Calculated properties

With r²SCAN, we obtain for KRhSe2 (P-3m1) a frequency of the lowest Γ-point optical mode (negative values denote imaginary frequencies) of 100.5 1/cm.
Calculations on B3N2P (I-4m2) (ε_biax = +1.5% in the (110) plane, all other strains zero) with HSE yield a calculated band-gap energy of 2.22 eV.
With PET-OMat-S (machine-learned potential), we obtain for Co2InGe2 (C2/m) a maximum zone-centre phonon frequency ω_max of the modelled cell of 313.1 1/cm.
With CHGNet 0.3.0 (machine-learned potential), we obtain for In3Al3NP5 (P3m1) (+1.5% strain applied along the [1-100] axis) (remark: without LO-TO splitting) a highest Γ-point phonon frequency of 337 1/cm.